Simulation summary

crystal  symmetry  system  method  remark  result
Ti  P63/mmc  interstitial Co  DFT (r2SCAN)  not checked against measurements  heat of solution of Co from bulk cobalt 1.19 eV
p(2×1)-O/Mo(110) (0.5 ML, threefold hollow)  -  Br atom (bonded to 3 Mo of the surface) of reacted HBr (split into Br (on Mo) and H (on Mo)), coverage 0.89 per nm²  r2SCAN on r2SCAN+rVV10 geometries  other products may be lower  atoms-in-molecules (AIM) charge on Br in the ground state -0.43 e; Br Bader charge (core-hole state, incl. hole charge) 0.03 e; extra electrons in the adsorbate's Bader volumes with the core hole relative to the ground state (overestimate of charge transfer) 0.54
decomposition of surface-bound SiCl<sub>3</sub>CH<sub>3</sub> to surface-bound SiCl<sub>2</sub>CH<sub>3</sub> and chlorine adatom on Ir(111)  -  -  optB88-vdW//rev-vdW-DF2  not checked against measurements  reaction energy for separately adsorbed reactants and products -1.22 eV
amorphous InGaZnO4 of low density (5.53 g/cm³)  -  In atom (bonded to 4 O; to 5 O without the defect; 2.30 Å from the defect) at an O vacancy holding one H (charge +1; as H on metal; the missing O was bonded to 1 In, 1 Ga and 1 Zn; nearest metals Ga at 1.7 Å, Zn at 2.0 Å, In at 2.3 Å, Ga at 2.8 Å and Ga at 3.3 Å)  DFT (r2SCAN)  not checked against measurements; a learned potential made the glass; includes a lasting rearrangement of the glass; without the cell's charged background, about 0.2 eV higher per unit of positive charge; with the core hole its sign may differ  In 1s XPS binding energy shift (initial-state approximation) referenced to the mean of all In sites in the defect-free film 0.86 eV; initial-state In 1s core-level binding energy shift relative to the same atom in the defect-free structure 0.62 eV
Hf in place of one W atom 3.1 Å below the W(100) surface  -  -  RPBE on rescaled rev-vdW-DF2 geometries  the same calculation in rev-vdW-DF2 missed its lab check on pure metals  formation energy of substitutional Hf on the W site (referenced to the elemental solids) -0.13 eV; segregation energy E<sub>seg</sub> with respect to the same type of site at a depth of 4.6 Å (negative if this site is favoured) -0.36 eV
atomic O adlayer on Si-terminated TaSi<sub>2</sub>(10-12)  -  1.53 nm² cell  rev-vdW-DF2  -  surface work function at 0.7 adsorbates/nm² 4.91 eV; mean atoms-in-molecules (Bader) net charge per adsorbate at 0.7 per square nanometre -1.42 e; surface work function at 2.0 adsorbates/nm² 4.80 eV; mean atoms-in-molecules (Bader) net charge per adsorbate at 2.0 per square nanometre -1.43 e
one added water molecule (whole or as two hydroxyls) in amorphous In-Zn oxide (In:Zn = 5:1)  -  at a site beside a void where it rests at charge 0 as two hydroxyls, with O bonded to In at 2.25 Å, In at 2.33 Å, In at 2.36 Å, and O bonded to In at 2.18 Å, In at 2.28 Å, In at 2.35 Å, Fermi level at the conduction band minimum, against water vapour  DD-PBE0  a learned potential made the glass; not checked against measurements, and a related check on crystals missed; without dispersion; one site in one model  formation energy in charge state 0 -1.38 eV
amorphous indium gallium zinc oxide with an atomic ratio of In:Ga:Zn = 1:3:6  -  Zn atom (neighbours O at 1.88, 1.94 and 2.04 Å; nearest metal Ga at 3.00 Å; 1.89 Å from the defect) with the most spin in its sphere at an O vacancy (charge +1; the missing O was bonded to 4 Zn; nearest metals Zn at 1.9 Å, Zn at 2.0 Å, Zn at 2.3 Å, Zn at 2.5 Å and Zn at 2.6 Å)  DFT (r2SCAN)  not checked against measurements; a learned potential made the glass; it may ionize in a larger cell; the isotropic part lacks core polarization; this form is never the stable one in HSE06  isotropic part of the ⁶⁷Zn hyperfine interaction 175 MHz; principal ⁶⁷Zn hyperfine coupling constant of smallest magnitude 166 MHz; principal value of A(⁶⁷Zn) with the second-largest magnitude 172 MHz; ⁶⁷Zn hyperfine coupling A<sub>zz</sub> (largest-magnitude principal value) 188 MHz
clean Si(100)-p(2×2) with buckled dimers  -  C atom (in CH3; bonded to 3 H, and to Si of the surface) of reacted GaMe3 (split into C2H6Ga (on Si) and CH3 (on Si)), coverage 0.85 per nm²  HSE06 ΔSCF on r2SCAN+rVV10 geometries  not checked against measurements; other products may be lower  ΔE<sub>B</sub>(C 1s) relative to gas-phase TMGa (C bound to 3 H and Ga) -0.74 eV
gas-phase dissociative ionization e⁻ + SiCl2(NMe2) → SiCl(NMe2) + Cl⁺ + 2 e⁻  -  -  PBE0-D3(BJ)//ωB97X-D3(BJ)  not checked against measurements  thermodynamic threshold energy at 0 K 15.80 eV
Pca2₁ HfO<sub>2</sub> with 3.12% Al on cation sites and 1.56% F on anion sites  -  stress-free, one quasi-random Hf31AlO63F cell, uniform polarization reversal with oxygen crossing the cation planes, through Pbcm  DFT-PBEsol  the same calculation in r2SCAN+rVV10 missed its lab check; real films switch at far lower fields  E<sub>c</sub> (intrinsic, max. path slope, forward) 15.7 MV/cm; intrinsic coercive field from the maximum slope of the switching path, backward 15.7 MV/cm
8-cation-layer free-standing (100) slab of NaCl-type MgO (Fm-3m)  -  2×2 cell, with 4 HF taken up on each face per 35 Å² cell  one-shot HSE06 on r2SCAN+rVV10 orbitals and geometries  not checked against measurements; it may have no barrier to the lower form; sensitive to the arrangement of H; only metastable; the k-mesh can miss a band edge  ionization potential (IP) at the face with the higher vacuum level 9.51 eV; depth of the valence band maximum below the lower of the two surface vacuum levels 7.14 eV; electron affinity referenced to the higher of the slab's two vacuum levels 3.52 eV; depth of the conduction band minimum below the lower of the two surface vacuum levels 1.15 eV; calculated band gap E<sub>g</sub> (counting any surface states) 6.00 eV
aqueous [TiO(H<sub>3</sub>PO<sub>4</sub>)(H<sub>2</sub>O)<sub>4</sub>]²⁺ ion  -  octahedral, singlet, ligand bound by 1 phosphoryl O, protonated at phosphoryl O ×3; ligand, in any protonation state: phosphate  B3LYP-D4/C-PCM with 12 explicit outer waters  -  average Ti–O bond distance for coordinated phosphoryl groups 2.015 Å; Ti–oxo bond length (avg.) 1.639 Å; mean bond length ⟨Ti–O<sub>w</sub>⟩ 2.204 Å; no. of H-bonds donated to outer H₂O 10; total number of HBs accepted from the outer solvating waters 3
dissociative electron attachment to gas-phase SiH(SiH<sub>3</sub>)<sub>2</sub> yielding H⁻ and Si(SiH<sub>3</sub>)<sub>2</sub>  -  -  r2SCAN-D4//ωB97X-D3(BJ)  not checked against measurements  thermodynamic threshold energy at 0 K 2.61 eV
Pca2₁ HfO<sub>2</sub> with 12.5% Sc on cation sites and 6.25% F on anion sites  -  stress-free, one quasi-random Hf28Sc4O60F4 cell, uniform polarization reversal with the polar and spacer layers swapping roles  HSE06 on r2SCAN+rVV10 geometries  another path to the same state is lower  calculated band gap E<sub>g</sub> (at the transition state) 6.62 eV
the reaction SiC* → C* + Si* on Al-terminated θ-CuAl2(001)  -  -  RPBE//rev-vdW-DF2  the saddle has no imaginary mode on a rigid slab  energy barrier for the surface reaction from the adsorbed initial state 0.66 eV
Al-doped polar orthorhombic HfO<sub>2</sub> (Pca2₁) with Al on 12.5% of cation sites and charge-compensating vacancies on 3.12% of O sites  -  (001) film at -2% biaxial strain, one quasi-random Hf28Al4O62 cell, single domain, axis 1 the long one and 3 along the polarization as counted from fluorite  DFT (LDA)  not checked against measurements; a more distorted form of the stress-free polar phase is lower  piezoelectric coefficient e<sub>33</sub> -1.94 C/m²; piezoelectric coefficient e<sub>31</sub> -1.07 C/m²; piezoelectric coefficient e<sub>32</sub> -1.73 C/m²; piezoelectric coefficient e<sub>15</sub> -0.02 C/m²; piezoelectric coefficient e<sub>24</sub> 0.62 C/m²
the reaction Al(iPr-amd)(CH3)2* → Al(CH3)2* + iPr-amd* on Al/Ni-terminated NiAl(110)  -  iPr-amd: N,N'-diisopropylacetamidinate  rev-vdW-DF2  this method puts whole depositions too far uphill  reaction energy for separately adsorbed reactants and products -0.24 eV
gaseous MoOCl(NMe2)  -  name: chloro(dimethylamido)oxomolybdenum  binary-encounter-Bethe (BEB) theory on Hartree-Fock orbitals with an ωB97M-V threshold  not checked against measurements; Hartree-Fock's electronic state may differ from DFT's; a ground state's spin is unsure  total electron ionization cross section at 8 eV 0.00832 Å²; total electron ionization cross section at 10 eV 0.191 Å²; total electron ionization cross section at 12 eV 0.508 Å²; total electron ionization cross section at 15 eV 1.79 Å²; total electron ionization cross section at 20 eV 5.09 Å²; total electron ionization cross section at 30 eV 10.1 Å²
RuAl  Pm-3m  mode I cleavage on (100), cut between atomic planes 1.49 Å apart, with Ru outermost on one side and Al on the other, reconstructed in a cell of 4.22 × 4.22 Å  DFT (r2SCAN)  not checked against measurements; r2SCAN probably overstates the clean faces' magnetism  relaxed W<sub>sep</sub> (two-surface total, lowest-energy r2SCAN geometry found) 5.52 J m-2
intermediate in the aqueous oxidation of the Si-H bond of Si(SiH3)F2-H (a cluster model of silicon) by peracetic acid  -  3 further explicit waters, etchant at 1 mol/L, multistep oxidation; at this point: adduct  ωB97M-V/SMD//B3LYP-D4  -  Si–H(leaving group) Wiberg bond index 0.84; partial charge on the central Si from IAO population analysis 1.31 e; charge of the departing H atom in the intrinsic atomic orbital basis -0.21 e; Si–O Wiberg index for the newly created bond 0.43
the gas-phase dissociative electron attachment e⁻ + MoO(NH2) → Mo(NH2) + O⁻  -  -  B2GP-PLYP-D3(BJ)//ωB97X-D3(BJ)  not checked against measurements; a structure keeps a stray imaginary mode  thermodynamic threshold energy at 0 K 5.38 eV
NH<sub>2</sub>/NH-terminated β-Si<sub>3</sub>N<sub>4</sub>(0001) (6.0 NH<sub>2</sub> nm⁻², 6.0 NH nm⁻²)  -  band of the C-H stretch of CH3 bonded to N (the higher in wavenumber of 2 such; 2 modes per cell) at the reacting site after the step N-H* + SiMe2(NMe2)2 → N-SiMe2(NMe2)* + HNMe2, 1.5 nm² cell  DFT-PBEsol  not checked against measurements; the product may have lower forms; rough, from few k-points  absolute IR intensity A per cell (E ∥ surface, both directions summed) 110 km/mol
hydroxylated m-ZrO<sub>2</sub>(-111) slab carrying 4.5 bridging OH per nm²  -  reaction C2H3O2* + H2 → AcOH + H* at a full inhibitor layer of acetic acid (bound by AcOH + OH* → C2H3O2* + H2O; 4.5 per nm²), 1.33 nm² cell, gas at 10 Pa  transition-state theory on ωB97M-V//r2SCAN+rVV10  r2SCAN+rVV10 missed its lab check on layers' densities and losses; an unconfirmed saddle; with estimated vibrations  Arrhenius activation energy E<sub>a</sub> with the adsorbed state as initial state, T = 250 °C 1.29 eV; log10 of the forward rate constant from the adsorbed state (s⁻¹) at 250 °C 0.5; lg of the reactive collision probability at the surface at 250 °C -20.6